Computed values

With rev-vdW-DF2, we obtain for CH3C(CH)NC(CH2)NC(CH2)CH3 adsorbed on Al/Cu-terminated η2-CuAl(001) (axes b < c < a) a Bader net charge Q_ads of -2.16 e, a work function change upon adsorption at one adsorbate per 1.48 nm² of -0.61 eV and a maximum harmonic vibrational wavenumber of the adsorbate of 3168 cm-1.
Calculations on AlH(CH3)2 adsorbed on Al-terminated γ-TiAl(110) precovered with 4.4 N(CH3)2 per nm² (surface cell area 1.37 nm²) with rev-vdW-DF2 (remark: the layer rearranges into a higher form than its reference, and a lower one may exist; an adsorbed state may be short-lived) yield a Bader net charge Q_ads of -0.74 e, an adsorption-induced work function shift Δφ of 0.00 eV and a maximum harmonic vibrational wavenumber of the adsorbate of 2999 cm-1.
Calculations on I adsorbed on the Si-terminated (112) surface of tetragonal WSi2 with 18.5 preadsorbed W atoms per nm² (surface cell area 1.24 nm²) with rev-vdW-DF2 (remark: the layer is metastable) yield a Bader net charge Q_ads of -0.42 e, an adsorption-induced work function shift Δφ of -0.14 eV and a maximum harmonic vibrational wavenumber of the adsorbate of 127 cm-1.
With rev-vdW-DF2, we obtain for HCN adsorbed on N-precovered (2.0 nm⁻²) Si-terminated NbSi2(10-12) (surface cell area 1.53 nm²) (remark: the surface itself rearranges; the search may have missed a lower arrangement of the layer) a Bader net charge Q_ads of -2.20 e, an adsorption-induced work function shift Δφ of -0.13 eV and a maximum harmonic vibrational wavenumber of the adsorbate of 2997 cm-1.